First-principles data

Cr2MnFe (Pmmm) was studied in r2SCAN, where its energy of formation equals 0.15 eV/atom.